## vacancy-ordered double perovskite Rb2TeCl6 [Fm-3m], neutral Cl interstitial, 36-atom cell
GGA-PBEsol results
net spin moment of the cell: 1 μB
largest spin moment on one atom: 0.364 μB

## Ga₅AlN₆(101̄0) [P31m, no. 157], 9.6 Å film
MACE-MPA-0 (machine-learned potential) results
surface energy: 1.58 J/m2

## GaAlO3 [R-3], (11-20) surface, 7.3 Å film
GGA-PBEsol results
mean distance to the nearest neighbour: 1.844 Å
distance between the film's outermost nuclei: 6.803 Å
shortest distance between two atoms: 1.758 Å

## Sr₃MgSe₄ [Pm3̄m, no. 221]
GGA-PBEsol results
electron effective mass: 0.13 m_e

## SnGeSi₆ [P4̄2m, no. 111], neutral V(Ge) center, 32-atom cell, from the pure elements
GGA-PBE results
formation energy: 2.59 eV

## CsZnBr₃ [P6₃/mmc, no. 194]
RPBE results
volume: 35.2 Å³/atom

## o-HfO₂(1 0 0) [Pca2₁, no. 29], 10.4 Å film
RPBE results
ionization potential: 6.99 eV

## A15 Nb₃Pb, Sb(Pb) center, 1 in 8
MACE-MPA-0 (machine-learned potential) results
substitution energy: -1.69 eV